Calculated properties

Calculations on MgGePAs in R3m, no. 160 with PET-OMAD-S (machine-learned potential) yield a volume of 23.6 Å³/atom. Calculations on HfZrGe$_2$Si$_2$ in C2, no. 5 with PBEsol yield a volume of 16.7 Å³/atom. With r2SCAN, we obtain for ZnHgS$_2$ in Cm, no. 8 (+1.5% axial strain in the [010] direction) a longest distance from Hg to its first shell of neighbours of 2.563 Å and a mean transverse strain of -0.500 %. With PBE, we obtain for Al$_7$Ag in R$\bar{3}$m, no. 166 a volume of 16.6 Å³/atom.